Calculated properties

Crystal	Space group	System	Theory	Remark	Result
V2TiMoO8	Cmm2	(010) surface, 9.9 Å film	HSE06	-	density of states within about 0.2 eV of the Fermi level 0.091 states/eV per atom; spin polarisation near the Fermi level 100 %; largest spin moment on one atom 1.560 μB
AsP5Te6	Cm	-	r²SCAN+D3(BJ)	-	density 5.665 g/cm³; mean distance to the nearest neighbour 2.643 Å; mean distance from As to its 3 nearest neighbours 2.518 Å; mean distance from P to its 3 nearest neighbours 2.674 Å
tetragonal Ag3Mg4	I4/mmm, No. 139	(100)-oriented surface, slab thickness = 8.3 Å	r2SCAN	-	mean distance to the nearest neighbour 2.813 Å; distance between the film's outermost nuclei 6.853 Å; shortest distance between two atoms 2.793 Å
triclinic Au11BaZn	P-1, No. 2	-	HSE03	-	density of states within about 0.4 eV of the Fermi level 0.249 states/eV per atom
Rh4InSn6	I-42m	(001) surface, 4.8 Å film	r2SCAN	-	work function 4.67 eV
Y3Sc2AlN6	C2/m	-	r²SCAN+rVV10	-	formation energy -1.87 eV per atom
tetragonal CuTi2W	P4/mmm, No. 123	neutral tungsten monovacancy, 32-atom supercell	HSE06	-	density of states within about 0.4 eV of the Fermi level 0.800 states/eV per atom
monoclinic GdNbO4	P2/c, No. 13	-	HSE06+BSE	doubtful	binding energy of the lowest direct exciton 0.988 eV; refractive index at 589 nm with excitons 2.209
UCo4B	P6/mmm	Ta substituting for U (18-fold site), 1 in 6	r2SCAN	doubtful	density of states within about 0.4 eV of the Fermi level 0.938 states/eV per atom; spin polarisation near the Fermi level -54.05 %; net spin moment of the cell 10.01 μB; largest spin moment on one atom 2.140 μB
MgLa2SiO6	I4/m	Au substituting for Mg, 1 in 4	DD-PBE0	doubtful	computed widest gap near the Fermi level 2.689 eV
CaAs	P-62m	-	r2SCAN	-	formation energy -1.29 eV per atom
tetragonal HgO2Rb2	I4/mmm, No. 139	nitrogen at the oxygen position, 1-in-18 replacement	r2SCAN	-	net spin moment of the cell 1 μB; largest spin moment on one atom 0.749 μB
GaAlS3	-	neutral S vacancy (next to 3 Al and 1 Ga) in a sheet, 20-atom cell, from the pure elements	r2SCAN	-	formation energy 2.82 eV
AgSeO3	-	neutral Se vacancy in a sheet, 20-atom cell	HISS	-	density of states within about 0.4 eV of the Fermi level 0.022 states/eV per atom
Sc6InS4	P21/m	-	PBEsol	-	density of states within about 0.4 eV of the Fermi level 0.561 states/eV per atom
HfTiPtS6	P3m1	neutral Hf-on-Pt antisite, 36-atom cell	DD-RSH-CAM	-	computed widest gap near the Fermi level 1.158 eV; computed gap between filled and empty levels 1.158 eV
rhombohedral Hf2PtV3	R-3m, No. 166	neutral platinum-on-hafnium antisite, 24-atom supercell	PBEsol+DMFT	-	largest lasting moment of a d shell in the paramagnet 0.387 μB; largest instantaneous moment of a d shell 1.958 μB
hexagonal Cu3Sn	P6_3/mmc, No. 194	(10-10)-oriented surface, slab thickness = 9.5 Å	HISS	doubtful	density of states within about 0.2 eV of the Fermi level 0.297 states/eV per atom
tetragonal As3Ca2Mg5N2	I4/mmm, No. 139	neutral calcium monovacancy, 24-atom simulation cell, with respect to the elemental phases	PBEsol	-	formation energy 4.98 eV
tetragonal PbTe3	P4/nmm, No. 129	phosphorus at the tellurium position (next to 6 Te), 1-in-24 replacement	r2SCAN	-	substitution energy 0.90 eV
orthorhombic BCoNi	Fdd2, No. 43	iron at the cobalt position, 1-in-8 replacement	r2SCAN	-	substitution energy 0.21 eV
Sc2InN3	Pmmn	(010) surface, 6.8 Å film	WC	doubtful: it includes the strain energy of another functional's geometry	surface energy 1.21 J/m²
orthorhombic Co5CuNi6	Cmmm, No. 65	-	PBEsol	-	density of states within about 0.4 eV of the Fermi level 1.104 states/eV per atom; spin polarisation near the Fermi level -67.99 %; largest spin moment on one atom 1.757 μB
1:2 ordered perovskite Ba3CaO9Ta2	-	-	B1WC	-	computed widest gap near the Fermi level 4.706 eV; computed gap between filled and empty levels 4.706 eV